Computed values

With r2SCAN+rVV10, we obtain for non-crystalline Hf$_{0.8}$Lu$_{0.12}$Ti$_{0.08}$O$_{1.94}$ (remark: a learned potential made the glass; this method failed its lab check; its conductivities tend to be low) a Allen-Feldman thermal conductivity at 300 K of 0.832 W/(m K) and a thermal diffusivity at 300 K of 0.320 mm²/s.
Calculations on non-crystalline Sb$_{19}$Si$_{18}$Te$_{63}$ with r2SCAN+rVV10 (remark: a learned potential made the glass; this method failed its lab check; its conductivities tend to be low) yield a Allen-Feldman thermal conductivity at 300 K of 0.124 W/(m K) and a thermal diffusivity at 300 K of 0.112 mm²/s.